First-principles data

r²SCAN+rVV10 predicts that the reaction H* → H(g) (desorption of a radical) at a surface C atom on H-covered diamond(111) (0.88 nm² supercell) has a length of the C-H bond before it breaks of 1.10 Å.